{"compound": "Ba4Pd4Li3AuZn4", "space_group": "R3m", "method": "r2SCAN", "density of states within about 0.4 eV of the Fermi level [states/eV per atom]": 0.480, "shear modulus (Hill average) [GPa]": 15.58, "Young's modulus (Hill average) [GPa]": 41.68, "elastic constant C11 [GPa]": 79.06, "elastic constant C12 [GPa]": 41.71, "elastic constant C13 [GPa]": 23.70}
{"compound": "Mg3HfRh8", "space_group": "P3m1", "method": "HSE06", "density of states within about 0.4 eV of the Fermi level [states/eV per atom]": 0.430}
{"compound": "Nb2NiAl3", "space_group": "P63/mmc", "system": "+2.4% biaxial strain in the (10-10) plane, other dimensions held", "method": "MVS", "density of states within about 0.4 eV of the Fermi level [states/eV per atom]": 0.507}
{"compound": "Ag3CuBr8", "space_group": "R-3m", "system": "at 1 GPa", "method": "revTPSS", "density of states within about 0.4 eV of the Fermi level [states/eV per atom]": 0.826}
{"compound": "MnFe2SiGe", "space_group": "Pmm2", "method": "r2SCAN", "density of states within about 0.4 eV of the Fermi level [states/eV per atom]": 0.601, "spin polarisation near the Fermi level [%]": -31.07, "largest spin moment on one atom [μB]": 3.374, "energy relative to the P2/m order [meV/atom]": 2.740}
{"compound": "Hf5S3Se6Te", "space_group": "P3m1", "method": "rev-vdW-DF2", "density of states within about 0.4 eV of the Fermi level [states/eV per atom]": 0.181}
{"compound": "PtCu15", "space_group": "P-6m2", "method": "r2SCAN+SOC", "density of states within about 0.4 eV of the Fermi level [states/eV per atom]": 0.344}
{"compound": "MnGeSe4", "space_group": "P2/m", "system": "no spin", "method": "LDA", "density of states within about 0.4 eV of the Fermi level [states/eV per atom]": 0.932}